Calculations on a C atom (in COS; bonded to O and S, and to O of the surface) of reacted COS (turned into CHO2S (with OH from the slab, on Hf)) on hydroxylated monoclinic HfO2(-111) surface (2.3 terminal OH/nm², 2.3 bridging OH/nm²) (adsorbed at an areal density of 0.76/nm²) with HSE06 ΔSCF on r²SCAN+rVV10 geometries (remark: its lab check passed, but had no case like this; other products may be lower; less sure, as electrons probably drifted into a level that the hole pulls down) yield a C 1s binding energy (referenced to the vacuum level of the adsorbate-free surface, calibrated to one measured line) of 294.52 eV. Calculations on a C atom (in C3NiO3; bonded to O and Ni; one of 3 alike) of the adsorbed product of the step Ni(CO)4 → Ni(CO)3* + CO on OH-terminated α-cristobalite SiO2(101) bearing 4.9 single Si–OH groups per square nanometer (adsorbed at an areal density of 0.61/nm²) with r²SCAN ΔSCF on r²SCAN+rVV10 geometries (remark: its lab check passed, but had no case like this; the product may have lower forms; less sure, as electrons probably drifted into a level that the hole pulls down) yield a C 1s binding energy (referenced to the vacuum level of the adsorbate-free surface, calibrated to one measured line) of 292.90 eV.